DFT results

1. Zn diffusion along the coincidence interface of Cu(111) with bcc Ta(110), surface cell ratio 14:10, misorientation 10.2°, Ta strain ε1 = 3.1%, ε2 = -2.7%: DFT-r2SCAN (remark: this method missed its lab check; an idealized interface) substitutional Zn energy relative to the most stable Zn site there 0.00 eV, energy of the Zn–vacancy pair on the Cu lattice sites above the Zn ground-state configuration there 0.46 eV
2. Zn diffusion along the Σ13 (31-40)[0001] symmetric tilt grain boundary in hcp Ru: DFT-PBEsol (remark: the same calculation in r2SCAN missed its lab check) substitutional Zn energy relative to the most stable Zn site there 0.00 eV, energy of the Zn–vacancy pair on the Ru lattice sites above the Zn ground-state configuration there 1.27 eV, energy of interstitial or interstitialcy Zn above the most favourable Zn configuration there 1.85 eV
3. Zn diffusion along the Σ3(111)[11̄0] symmetric tilt GB in fcc Cu: RPBE (remark: the same calculation in r2SCAN missed its lab check) substitutional Zn energy relative to the most stable Zn site there 0.00 eV, energy of the Zn–vacancy pair on the Cu lattice sites above the Zn ground-state configuration there 0.94 eV